First-principles data

crystal	case	method	remark	result
amorphous ternary oxide containing indium and zinc in a mole ratio of 1 to 2	In atom (bonded to 6 O; 2.40 Å from the defect) at an O vacancy holding two H (charge +2; as one H on metal and a hydroxyl; the missing O was bonded to 1 In and 3 Zn; nearest metals Zn at 1.7 Å, In at 1.9 Å, Zn at 2.2 Å, Zn at 2.7 Å and In at 3.3 Å)	HSE06 on r²SCAN geometries	such values missed their lab check, which had only other elements; a learned potential made the glass	quadrupole coupling C_Q of ¹¹⁵In -87 MHz
amorphous In-Ga-Zn-O (In:Ga:Zn = 4:1:1)	In atom (bonded to 5 O; 3.06 Å from the defect) at interstitial H (charge -1; as a hydroxyl; nearest metals Ga at 2.4 Å, In at 2.7 Å, In at 2.7 Å, In at 2.9 Å and In at 3.1 Å)	r2SCAN	such values missed their lab check, which had only other elements; a learned potential made the glass; metals trap two of the electrons, and in HSE06 such forms are almost never as stable as charge +1; includes a lasting rearrangement of the glass	quadrupole coupling C_Q of ¹¹⁵In -229 MHz; field-gradient asymmetry η 0.50